Computed values

AgScTe2 (space group P-3m1) by r2SCAN+rVV10 and r2SCAN -> strongest Raman line 133 cm-1, strongest Raman line percent of area 77, strongest Raman line efficiency 13000 ×10⁻⁹ per cm per sr, total Raman efficiency 17000 ×10⁻⁹ per cm per sr, mean electronic permittivity 14.09